Simulation summary

At the TPSS level, NbN (Fm-3m) (remark: doubtful: it includes the strain energy of another functional's geometry) shows an energy difference ΔE with respect to the wurtzite phase of -280.7 meV atom⁻¹. According to r2SCAN meta-GGA, ScAlO3 (R3c) (remark: doubtful: it includes the strain energy of another functional's geometry) has a formation energy from the elements of -3.6 eV/atom.